First-principles data

## H_i in low-density a-InGaZnO$_{4}$ (ρ = 5.24 g/cm³), 168-atom model no. 8
DD-PBE0 results
remark: a learned potential made the glass; not checked against measurements
transition level below conduction band (+1/-1, between each charge's most stable site, counting only the hydride at -1): -0.32 eV
transition level below conduction band (+1/-1, between each charge's most stable site): -0.14 eV